Computed values

Calculations on a (010)-oriented surface of monoclinic S2 Sc6 Se3 Si1 (space group C2/m, #12) (5.6 Å thick layer) with PET-OMAD-S (machine-learned potential) yield a surface energy of 1.13 J/m². With r2SCAN+rVV10, we obtain for a (11$\bar{2}$0)-oriented surface of trigonal Ni1 O6 Sr1 Te1 (space group P312, #149) (5.0 Å thick layer) a net magnetic moment of 0.22 μB per atom. Calculations on a (11$\bar{2}$0)-oriented surface of trigonal strontium nickel fluoride (SrNi$_2$F$_6$) (space group P$\bar{3}$1m, #162) (5.2 Å thick layer) with PBEsol+DMFT yield a calculated band gap of 7.30 eV. With rSCAN, we obtain for a (100)-oriented surface of orthorhombic tin platinum oxide (SnPtO$_4$) (space group Cmmm, #65) (6.5 Å thick layer) an ionization potential of 6.84 eV. Calculations on a (11$\bar{2}$0)-oriented surface of hexagonal indium vanadium selenide (InVSe$_2$) (space group P$\bar{6}$m2, #187) (6.6 Å thick layer) with LDA yield a density of states within about 0.2 eV of the Fermi level of 0.511 states/eV per atom. Calculations on the (110) surface of CaInN (space group P4/nmm) (10.2 Å film) with r2SCAN+D3(BJ) (remark: doubtful) yield a density of states within about 0.2 eV of the Fermi level of 0.152 states/eV per atom. With HSE06, we obtain for L12 VRh$_3$ (remark: doubtful: it includes the strain energy of another functional's geometry) a formation energy of -0.50 eV per atom. Calculations on a (11$\bar{2}$0)-oriented surface of rhombohedral ordered Hg$_{0.6}$Zn$_{0.4}$Te (space group R3m, #160) (4.5 Å thick layer) with N12 yield an ionization potential of 4.97 eV. Calculations on ZrTa5Ru6 (space group P2/m) with r2SCAN yield a density of states within about 0.4 eV of the Fermi level of 0.638 states/eV per atom. Calculations on a (10$\bar{1}$0)-oriented surface of rhombohedral tin bismuth telluride (Sn$_3$BiTe$_4$) (space group R$\bar{3}$m, #166) (4.0 Å thick layer) with r2SCAN yield a mean distance to the nearest neighbour of 2.948 Å, a distance between the film's outermost nuclei of 4.184 Å and a shortest distance between two atoms of 2.805 Å. With MACE-MPA-0 (machine-learned potential), we obtain for a tin substitutional on silicon in tetragonal B1 La1 Mn2 Si2 (space group P4/mmm, #123) (site fraction 1/8) a substitution energy of 1.04 eV. Calculations on a (111)-oriented surface of cubic intermetallic IrRh$_3$ (space group Pm$\bar{3}$m, #221) (10.9 Å thick layer) with HSE06 yield a work function of 5.15 eV. Calculations on trigonal ordered Hf$_{0.75}$Ti$_{0.25}$P (space group P3m1, #156) with PBEsol yield a density of states within about 0.2 eV of the Fermi level of 0.275 states/eV per atom, a shear modulus (Hill average) of 92.58 GPa, a Young's modulus (Hill average) of 231.0 GPa, an elastic constant C11 of 232.5 GPa, an elastic constant C12 of 100.9 GPa and an elastic constant C13 of 110.3 GPa. With MVS, we obtain for a (100)-oriented surface of monoclinic intermetallic PdAu$_4$In (space group C2/m, #12) (4.3 Å thick layer) (remark: doubtful) a work function of 4.71 eV. Calculations on tetragonal Bi1 Br2 La1 O2 (space group P4mm, #99) with TASK yield an onset of strong absorption (10 per μm) of 4.804 eV, a reflectance at 589 nm of 13.59 %, a refractive index at 589 nm of 2.168, an extinction coefficient at 589 nm of 0.000, a refractive index at 193 nm of 2.694 and an extinction coefficient at 193 nm of 1.125. With SG4, we obtain for orthorhombic strontium calcium mercury arsenide (SrCaHgAs$_2$) (space group Cmc2$_1$, #36) (remark: doubtful: the gap is so narrow that the bands may be crossed or inverted) a calculated smallest direct gap of 0.096 eV. Calculations on a neutral nitrogen monovacancy (site 2 of 3) in hexagonal ordered W$_{0.2}$Mo$_{0.8}$N (space group P$\bar{6}$m2, #187) (periodic cell with 40 atoms) with r2SCAN+SOC (remark: doubtful: the cell isn't fully relaxed) yield a density of states within about 0.4 eV of the Fermi level of 0.498 states/eV per atom. Calculations on the neutral iridium self-interstitial in monoclinic calcium iridium silicide (Ca$_3$Ir$_2$Si$_4$) (space group C2/m, #12) (27-site supercell, all Δμ = 0 relative to the elemental phases) with r2SCAN+SOC (remark: doubtful: it includes the strain energy of another functional's geometry) yield a formation energy of 1.01 eV. With r2SCAN, we obtain for monoclinic strontium calcium magnesium oxide (SrCa$_2$Mg$_3$O$_6$) (space group C2/m, #12) a formation energy of -2.93 eV per atom. Calculations on Ca12GaAu15 (space group R-3) with PBEsol yield a density of states within about 0.4 eV of the Fermi level of 0.450 states/eV per atom. With HSE06+D3, we obtain for a two-dimensional crystal of monoclinic Pt1 S1 Se1 (space group Pm, #6) (number of layers: 2) a cleavage energy of 0.36 J/m². Calculations on a (101)-oriented surface of tetragonal calcium chloride (CaCl$_2$) (space group P4$_2$/mnm, #136) (6.9 Å thick layer) with vdW-DF yield a surface energy of 0.39 J/m². Calculations on a neutral oxygen monovacancy (site 1 of 2) in rhombohedral Ge2 Hf1 O6 Ti1 (space group R3m, #160) (40-site supercell, all Δμ = 0 relative to the elemental phases) with MACE-MPA-0 (machine-learned potential) yield a formation energy of 4.87 eV. Calculations on a zirconium substitutional on neptunium in B1 NpTe (site fraction 1/16) with PBEsol yield a lattice constant a of 6.079 Å, a mean distance from the doped site to its 6 nearest neighbours of 2.985 Å and a change in volume per atom of -0.989 %.